{"compound": "monoclinic MgCdHgTe3", "space_group": "Cm, no. 8", "system": "(010) facet, 9.2 Å film", "method": "r2SCAN+rVV10", "remark": "doubtful: it includes the strain energy of another functional's geometry", "E_surf [J/m²]": 0.35}